DFT results

substrate-free Hf0.5Zr0.5O2 film 6 cation layers thick, cut parallel to the (001) plane of the monoclinic P21/c crystal, Hf and Zr in alternate planes, 2×1 cell, bare, doped with 1 Si for Hf per 53 Å² cell, dopants in the second cation layer at the face with the lower vacuum level before doping; PBEsol on r2SCAN+rVV10 geometries (remark: not checked against measurements); Si solution energy E_sol (α-cristobalite as source, monoclinic HfO2 as by-product): 1.233 eV per Si; doping-induced change in the vacuum-level step (face with the higher undoped vacuum level minus face with the lower): -0.07 eV